With DFT (r2SCAN), we obtain for O (interstitial) at a grain boundary in RuAl (CsCl prototype, asymmetric Σ75, (3 -4 0)/(2 -11 10), 52.2°) (site ranked 41 of 127 from the most stable by a learned potential, 0.75 solute atoms per nm²) (remark: not checked against measurements) an E(segregated) − E(most stable site in bulk RuAl) of -0.46 eV.